Calculated properties

Q: What does hybrid DFT (HSE06) give for molybdenum substituting for tungsten next to one hydrogen adatom in free-standing monolayer 2H-WS2 (remark: such values missed their lab check)?
A: The (0/−) level relative to the valence band maximum is 2.07 eV, the (0/−) level's depth below the conduction band minimum is 0.29 eV and the charge-state transition energy E(0/-1) on the absolute vacuum scale is -4.04 eV.

Task: estimate the hybrid DFT (HSE06) result for the N-for-O substitution in amorphous Ga-Zn oxide with 1 Ga to every 5 Zn (at an O site originally bonded to Zn at 1.93 Å, Zn at 1.95 Å, Zn at 1.95 Å, Zn at 2.02 Å) (remark: a learned potential made the glass; not checked against measurements, and a related check on crystals missed; one site in one model).
Answer: (+/−) level relative to the valence band maximum 1.16 eV

Q: What does DD-r2SCAN give for N at the O position adjacent to Cl at the O position in β-Ga2O3 (space group C2/m) (in its lowest form at each charge) (remark: its two charges lie on unlike sites or axes; not checked against measurements)?
A: The (+/0) level relative to the valence band maximum is 2.71 eV, the pressure coefficient of the energy separation from the VBM up to the (+1/0) level is 3 meV/GPa and the rate of change with pressure of E_C − E_T for the (+1/0) level is 42 meV/GPa.

Task: estimate the HISS result for Re at the Si position in zinc-blende SiGe (an ordered alloy, net spin 1 μB at charge 0 and 0 μB at charge -1) (remark: this method missed its lab check).
Answer: (0/−) level relative to the valence band maximum 0.69 eV and (0/−) level's depth below the conduction band minimum 0.66 eV

Task: estimate the DD-RSH-CAM result for Ti on Si's site in β-Si3N4 (space group P63/m) (remark: less sure for a partly filled d or f shell; the carriers may be the host's own; a charge may not be stable; this method missed its lab check).
Answer: (−/2−) level relative to the valence band maximum 6.12 eV and (−/2−) level's depth below the conduction band minimum 0.76 eV

Q: What does r2SCAN with HSE06 band edges give for an interstitial C atom in Y3Al5O12 garnet (remark: a lower state may be missing; the host's gap may be too narrow)?
A: The (2+/+) level relative to the valence band maximum is 3.39 eV, the (2+/+) level's depth below the conduction band minimum is 2.87 eV, the (−/2−) level relative to the valence band maximum is 4.84 eV and the (−/2−) level's depth below the conduction band minimum is 1.41 eV.

Q: What does r2SCAN with HSE06 band edges give for Nb at the Hf position in ferroelectric orthorhombic HfO2 (remark: less sure for a partly filled d or f shell; a charge may not be stable; the host's gap may be too narrow; this method missed its lab check)?
A: The (3−/4−) level relative to the valence band maximum is 5.39 eV and the (3−/4−) level's depth below the conduction band minimum is 0.69 eV.

Q: What does DD-RSH-CAM give for B at the O position in rutile GeO2 (space group P42/mnm) (remark: a charge may not be stable; the host's gap may be too wide)?
A: The (3+/2+) level relative to the valence band maximum is 3.90 eV, the (3+/2+) level's depth below the conduction band minimum is 1.34 eV, the (2+/+) level relative to the valence band maximum is 3.98 eV and the (2+/+) level's depth below the conduction band minimum is 1.25 eV.

Q: What does DFT (r2SCAN) give for a missing O atom adjacent to F at the O position in rutile SnO2 (space group P42/mnm) (in its lowest form at each charge) (remark: the pair may not be bound; its two charges lie on unlike sites or axes; not checked against measurements)?
A: The (3+/+) level relative to the valence band maximum is 1.03 eV, the pressure coefficient of the energy separation from the VBM up to the (+3/+1) level is 2 meV/GPa and the rate of change with pressure of E_C − E_T for the (+3/+1) level is 51 meV/GPa.

Task: estimate the hybrid DFT (HSE06) result for an interstitial W atom in Al7 Ga1 N8 (space group Cm) (an ordered alloy) (remark: a lower state may be missing; spin-orbit coupling matters here, and is left out; less sure for a partly filled d or f shell; a charge may not be stable; an unsure finite-size correction; the host's gap may be too narrow; this method missed its lab check).
Answer: (5+/4+) level relative to the valence band maximum 0.19 eV and (5+/4+) level's depth below the conduction band minimum 5.03 eV

Q: What does hybrid DFT (HSE06) give for P at the Si position adjacent to O at the C position in 4H-SiC (in its lowest form at each charge) (remark: not checked against measurements)?
A: The (2+/+) level relative to the valence band maximum is 0.90 eV, the pressure coefficient of the energy separation from the VBM up to the (+2/+1) level is 5 meV/GPa and the rate of change with pressure of E_C − E_T for the (+2/+1) level is -3 meV/GPa.

Task: estimate the r2SCAN with HSE06 band edges + a hydrogenic model with r2SCAN's band mass result for substitutional Bi in c-Si (remark: spin-orbit coupling matters here, and is left out; this method missed its lab check).
Answer: (+/0) level relative to the valence band maximum 1.11 eV and (+/0) level's depth below the conduction band minimum 0.03 eV
In experiments on Si (Fd-3m), the defect level below the conduction band is 70.6 meV (for Bi, donor, ground state A1) and the defect level below the conduction band is 0.069 eV (for Bi, donor, ground state).

Q: What does hybrid DFT (HSE06) give for N on O's site in amorphous InGaZnO4 of low density (5.24 g/cm³) (at an O site originally bonded to Ga at 1.82 Å, Zn at 1.90 Å, In at 2.11 Å) (remark: a learned potential made the glass; not checked against measurements, and a related check on crystals missed; one site in one model; includes a lasting rearrangement of the glass)?
A: The (+/−) level relative to the valence band maximum is 1.44 eV.

Q: What does DD-RSH-CAM give for an interstitial Au atom in rutile TiO2 (space group P42/mnm) (remark: a lower state may be missing; spin-orbit coupling matters here, and is left out; less sure for a partly filled d or f shell; an unsure finite-size correction; this method missed its lab check)?
A: The (5+/3+) level relative to the valence band maximum is 1.57 eV and the (5+/3+) level's depth below the conduction band minimum is 2.50 eV.

Task: estimate the DD-RSH-CAM result for Zr on Al's site in alpha-Al2O3 (space group R-3c) (remark: less sure for a partly filled d or f shell; the host's gap may be too wide; this method missed its lab check).
Answer: (+/0) level relative to the valence band maximum 7.33 eV, (+/0) level's depth below the conduction band minimum 2.65 eV, (0/−) level relative to the valence band maximum 8.60 eV and (0/−) level's depth below the conduction band minimum 1.38 eV

Task: estimate the hybrid DFT (HSE06) result for Y on Al's site next to a vacancy of Al in wurtzite AlN (space group P63mc) (net spin 3 μB at charge 0 and 2 μB at charge -1) (remark: the spin is unsure).
Answer: (0/−) level relative to the valence band maximum 1.67 eV and (0/−) level's depth below the conduction band minimum 3.92 eV

Task: estimate the dielectric-dependent range-separated hybrid r2SCAN result for Al_N in free-standing monolayer h-BN (remark: the same atoms are lower as another defect; such values missed their lab check).
Answer: (+/0) level relative to the valence band maximum 2.74 eV, charge-state transition energy E(+1/0) on the absolute vacuum scale -5.11 eV, (0/−) level relative to the valence band maximum 5.55 eV and charge-state transition energy E(0/-1) on the absolute vacuum scale -2.29 eV

Task: estimate the DD-r2SCAN result for a missing Zr atom in Hf1 O4 Zr1 (space group Pc) (net spin 0 μB at charge 0 and 1 μB at charge -1) (remark: the same atoms are lower as another defect).
Answer: (0/−) level relative to the valence band maximum 1.73 eV and (0/−) level's depth below the conduction band minimum 4.60 eV

Q: What does r2SCAN with HSE06 band edges give for Ti at the Cd position in zinc-blende CdS (remark: less sure for a partly filled d or f shell; this method missed its lab check)?
A: The (2+/+) level relative to the valence band maximum is 1.17 eV, the (2+/+) level's depth below the conduction band minimum is 0.93 eV, the (+/0) level relative to the valence band maximum is 2.00 eV and the (+/0) level's depth below the conduction band minimum is 0.11 eV.

Q: What does r2SCAN+rVV10 give for intralayer Fe interstitial in free-standing monolayer 2H-WSe2 (remark: the same atoms are lower as another defect; such values missed their lab check)?
A: The (0/−) level relative to the valence band maximum is 1.32 eV, the (0/−) level's depth below the conduction band minimum is 0.38 eV and the charge-state transition energy E(0/-1) on the absolute vacuum scale is -4.02 eV.

Task: estimate the DD-PBE0 on r2SCAN geometries result for an extra Mg atom in organosilicate glass (SiCOH) with CH2 as a quarter of its bridges (mean over cells' lowest sites) (remark: not checked against measurements; the glass is a bond-switching model).
Answer: (2+/0) level relative to the valence band maximum 4.54 eV

Q: What does DD-RSH-CAM give for Mo at the La position in A-La2O3 (remark: less sure for a partly filled d or f shell; r2SCAN misplaces the host's 4f levels; the host's gap may be too wide)?
A: The (−/2−) level relative to the valence band maximum is 5.10 eV and the (−/2−) level's depth below the conduction band minimum is 1.18 eV.

Task: estimate the hybrid DFT (HSE06) result for Ge at the N position in wurtzite GaN (net spin 1 μB at charge 0 and 0 μB at charge -1).
Answer: (0/−) level relative to the valence band maximum 1.85 eV and (0/−) level's depth below the conduction band minimum 1.36 eV

Task: estimate the DD-RSH-CAM result for Ge at the Zr position in polar orthorhombic ZrO2 (remark: the carriers may be the host's own; a charge may not be stable).
Answer: (2+/0) level relative to the valence band maximum 1.65 eV and (2+/0) level's depth below the conduction band minimum 4.81 eV

Task: estimate the r2SCAN with HSE06 band edges result for As at the N position in Al3 N4 Y1 (space group Cm) (an ordered alloy, on the 2a site with 4 Al neighbours at a mean 2.02 Å) (remark: a lower state may be missing; an unsure finite-size correction; a charge may not be stable; the host's gap may be too narrow).
Answer: (3+/2+) level relative to the valence band maximum 0.57 eV and (3+/2+) level's depth below the conduction band minimum 3.14 eV

Q: What does DD-RSH-CAM + a hydrogenic model with r2SCAN's band mass give for an interstitial Na atom in c-In2O3 (remark: a lower state may be missing; the host's gap may be too wide; this method missed its lab check)?
A: The (+/0) level relative to the valence band maximum is 3.65 eV and the (+/0) level's depth below the conduction band minimum is 0.03 eV.

Q: What does hybrid DFT (HSE06) give for interstitial Na in alpha-quartz SiO2 (space group P3221) (net spin 0 μB at charge +1 and 1 μB at charge 0) (remark: one charge is never the lowest (negative U))?
A: The (+/0) level relative to the valence band maximum is 7.41 eV and the (+/0) level's depth below the conduction band minimum is 0.42 eV.

Task: estimate the hybrid DFT (HSE06) result for an interstitial S atom inside a free-standing 2H-MoS2 monolayer at +4% biaxial strain (remark: the same atoms are lower as another defect; such values missed their lab check).
Answer: (+/0) level relative to the valence band maximum 0.25 eV, (+/0) level's depth below the conduction band minimum 1.03 eV, charge-state transition energy E(+1/0) on the absolute vacuum scale -5.90 eV, (0/−) level relative to the valence band maximum 1.42 eV, (0/−) level's depth below the conduction band minimum -0.14 eV and charge-state transition energy E(0/-1) on the absolute vacuum scale -4.73 eV

Q: What does DD-RSH-CAM give for Ag at the Zn position in wurtzite ZnO (space group P63mc) (remark: less sure for a partly filled d or f shell; the host's gap may be too wide; this method missed its lab check)?
A: The (+/0) level relative to the valence band maximum is 1.24 eV, the (+/0) level's depth below the conduction band minimum is 2.70 eV, the (0/−) level relative to the valence band maximum is 2.01 eV and the (0/−) level's depth below the conduction band minimum is 1.93 eV.
Measurements on ZnO (P63mc) find a defect level above the valence band of 200 meV (for Ag, acceptor, on Zn site) and a defect level below the conduction band of 0.23 eV (for Ag, acceptor).

Q: What does G₀W₀@r2SCAN + r2SCAN relaxation energies give for B at the O position in cubic Sc2O3 (remark: an unsure finite-size correction; the host's gap may be too narrow; the carriers probably lie mostly on the host's atoms; not converged with the cell's size; not checked against measurements)?
A: The (5+/3+) level relative to the valence band maximum is 2.99 eV.

Task: estimate the DD-PBE0 on r2SCAN geometries result for an Li-atom interstitial in amorphous SiCN:H film material with hydrogen concentration of 39 at.% (mean over cells' lowest sites) (remark: not checked against measurements; the glass is a bond-switching model; charge or spin leaves the guest in some cells).
Answer: (+/0) level relative to the valence band maximum 4.02 eV

Task: estimate the dielectric-dependent range-separated hybrid r2SCAN result for C substituting for S in free-standing monolayer 1T-HfS2 (remark: the same atoms are lower as another defect; one charge is never the lowest in HSE06 (negative U); such values missed their lab check).
Answer: (0/−) level relative to the valence band maximum 1.63 eV, (0/−) level's depth below the conduction band minimum 1.43 eV and charge-state transition energy E(0/-1) on the absolute vacuum scale -5.87 eV